Simulation summary

Compound, Space group, Theory, r2SCAN E_g w/o SOC [eV]
hexagonal BaGeTeO6, "P-6c2, no. 188", r2SCAN, 3.86
tetragonal BaCdPF, "P4/nmm, no. 129", r2SCAN, 1.46